PBEsol gives Ta2Mo2C3 (space group C2/m, monoclinic) a formation energy per atom of -0.4 eV/atom.
HSE06 gives VSnHf2O8 (space group Cmm2, orthorhombic) (remark: doubtful) a hole effective mass (harmonic mean over directions) of 2.228 mₑ.
PET-MAD-S 1.6 (machine-learned potential) predicts that RuNb3N4 (space group P-3m1, trigonal) has a formation energy per atom of -0.9 eV/atom.
RPA@r2SCAN predicts that Si6GeC5 (space group P31m, trigonal) has a formation energy per atom of -0.1 eV/atom.
HSE06 predicts that Pt5Rh (space group C2/m, monoclinic) (uniaxial [100] strain of +1.2%) has an average DOS within approximately ±0.2 eV of the Fermi level of 1.301 states/eV per atom, an energy difference ΔE with respect to the unstrained lattice of 1.323 meV/atom and a uniaxial normal stress (compression negative) of 1.582 GPa.
LDA predicts that ordered In0.25Al0.75Sb (space group P3m1, trigonal) (+3% isotropic strain within the (11-20) plane) has a computed bandgap of 0.3 eV.
r2SCAN predicts that Lu2MgGeO6 (space group R3, rhombohedral) (-1.2% isotropic strain within the (0001) plane) has a static relative permittivity of 13.
PBEsol gives Pt2WV (space group Cmmm, orthorhombic) a lowest optical phonon frequency at Γ (imaginary shown as negative) of 82.71 cm^-1, a λ_e-ph of 0.501 and an electron mean free path (EMFP) at 300 K of 5.373 nm.
PET-OMat-S (machine-learned potential) gives AlGaIn3N5 (space group R3m, rhombohedral) a lowest optical phonon frequency at Γ (imaginary shown as negative) of 57.90 cm^-1.
LDA predicts that AuNaH2 (space group R-3m, rhombohedral) (remark: doubtful: it relaxed to a cell whose proportions differ from the given one's by over 8%) has a C33 of 83.29 GPa, a C44 of 12.08 GPa, a polycrystalline Poisson's ratio ν (Hill average) of 0.406, a longitudinal wave speed c_L in a polycrystal of 2.460 km/s, a speed of sound (shear waves, polycrystal) of 0.979 km/s and a Debye temperature from elastic constants of 142.3 K.
SevenNet-l3i5 (machine-learned potential) gives AgTa3 (space group Pm-3n, cubic) a cell volume per atom of 18 Å3/atom.
PET-OMAD-S (machine-learned potential) predicts that Ba3S2Se (space group P-3m1, trigonal) has a C44 of 31.80 GPa, a polycrystalline Poisson's ratio ν (Hill average) of 0.273, a longitudinal wave speed c_L in a polycrystal of 3.945 km/s, a speed of sound (shear waves, polycrystal) of 2.203 km/s and a Debye temperature from elastic constants of 227.6 K.